ωB97M-V//ωB97X-D3(BJ) gives the gas-phase dissociative electron attachment e⁻ + HMe-amd → CH3NHC(CH3)NCH2⁻ + H (parent molecule: N,N'-dimethylacetamidine) (remark: not checked against measurements) a minimum energy thermochemically required for the reaction at 0 K of 3.59 eV.
PBE0-D3(BJ)//ωB97X-D3(BJ) gives the gas-phase dissociative ionization e⁻ + MoCl4(PMe3) → MoCl4⁺ + PMe3 + 2 e⁻ (remark: not checked against measurements) a minimum energy thermochemically required for the reaction at 0 K of 10.33 eV.